First-principles data

Crystal; Space group; System; Theory; Result
monoclinic Cu2MgV2O8; P21/c, #14; (0 0 1) slab, top layer O, then Mg, from the bulk band edges; HSE06; electron affinity 4.31 eV
Hf8C4N; R-3m; (01-12) surface, ending in Hf4C2 over Hf4C2N; r2SCAN; work function Φ 3.64 eV
Sr2ZnBiP; P21/m; (100) surface, ending in P over Sr; r2SCAN+rVV10; γ_surf 0.48 J m⁻²
inverse spinel CuGa2O4; Imma; (101) surface, ending in half a plane of Cu over Ga, from the bulk band edges; HSE06; electron affinity 3.66 eV
monoclinic SrAgVO4; P21/m, #11; (1 0 1) slab, top layer O, then 3 O; r2SCAN; change in distance of the outermost O atoms from the slab midplane on relaxation 0.27 Å
BiOSe; I4/mmm; (103) surface, ending in OSe over 2 Bi, from the bulk band edges; HSE06; VBM depth below vacuum 5.24 eV
4H-SiC; P63mc, #186; Cl_{C}–B_{Si}; HSE06; "complex binding energy (Fermi energy at the valence band edge, energy released on pairing) 2.70 eV; complex binding energy (Fermi energy at mid-gap, energy released on pairing) 2.99 eV; complex binding energy (Fermi energy at the conduction band edge, energy released on pairing) 1.31 eV; complex binding energy (neutral pair from neutral constituents, energy released on pairing) 4.40 eV"
monoclinic YSc3Se6; P21/m, #11; point defect F_{Se}, site 2e at 0.45 0.25 0.11; HSE06; "(+/0) charge transition level above the VBM 1.14 eV; (+/0) charge transition level below the CBM 0.03 eV"